Calculated properties

Formula, Space group, Method, Tuned fraction of short-range exact exchange [%], Second central moment of the Wannier function used in the tuning procedure [Å²]
KYSe2, "R-3m, rhombohedral", an optimally tuned hybrid (PBE-based), 37.4, 2.48
NaMgAs, "R-3m, rhombohedral", an optimally tuned hybrid (PBE-based), 32.3, 3.22
γ-Sr2GeSe4, -, an optimally tuned hybrid (PBE-based), 35.0, 2.43
cubic CsSnCl3, "Pm-3m, cubic", an optimally tuned hybrid (PBE-based), 41.1, 1.41
Sr2YSbO6, "P21/c, monoclinic", an optimally tuned hybrid (PBE-based), 26.4, 1.14
Mg2PoTe, "I-42d, tetragonal", an optimally tuned hybrid (PBE-based), 45.1, 3.21
NaInSe2, "I4/mcm, tetragonal", an optimally tuned hybrid (PBE-based), 31.8, 2.26
Hf2SnO6, "Pca21, orthorhombic", an optimally tuned hybrid (PBE-based), 27.2, 0.97